Calculated properties

At the TASK level, In on As's site near the interface of HfO2 on In-terminated InAs(001) (1.1 Å into the InAs from interface 2, the lower cation-terminated (001) face of InAs against HfO2, at a site bonded to 4 In) (remark: one site in one model; the same calculation in HSE06 missed its lab check) shows a thermodynamic charge-state transition energy (0/-1) from the valence band top of InAs of 0.55 eV. At the harmonic transition-state theory on rev-vdW-DF2 level, SiH3Cl* → SiH3* + Cl* on Br-precovered, Si-terminated NbSi2(10-12) (6.5 Br/nm²) (1.53 nm² cell) (remark: this method missed its lab check on clean surfaces' barriers; the surface itself rearranges; only an estimate, as no saddle converged) shows a base-10 logarithm of the forward reaction rate constant in s⁻¹ at 200 °C of 1.2, a base-10 logarithm of the forward reaction rate constant in s⁻¹ at 300 °C of 2.8, a base-10 logarithm of the forward reaction rate constant in s⁻¹ at 400 °C of 3.9, a log10 of the reverse rate constant in s⁻¹ at 300 °C, per site at unit coverages of 4.8 and a log10 of the reactive sticking probability at 300 °C, assuming no blocking by the layer of -10.3. According to r²SCAN+rVV10, the band of the Hf-Cl stretch of Cl bonded to Hf and La (one mode per cell) at the reacting site after the step HfCl4 → HfCl3* + Cl* on clean hexagonal La2O3(0001) (1.2 nm² cell) (remark: other bonds also changed, which the equation doesn't show; the product may have lower forms) has a mean bond length ⟨r⟩ of the stretching bonds of 2.434 Å and an axial component of the bond's Cartesian interatomic force constant of 8.1 eV/Å². According to HSE06 on r²SCAN geometries, an O atom (bonded to 2 Ga and 1 Zn; 3.72 Å from the defect) at an O vacancy holding two H (charge 0; as two H on metals; the missing O was bonded to 2 Ga and 2 Zn; nearest metals Zn at 1.7 Å, Ga at 2.0 Å, Ga at 2.2 Å, Zn at 2.4 Å and Zn at 3.5 Å) in Ga-Zn-O in the amorphous phase (Ga:Zn at. ratio 2:1) (remark: such values missed their lab check; a learned potential made the glass) has a C_Q (e²qQ/h) of ¹⁷O of 6.72 MHz.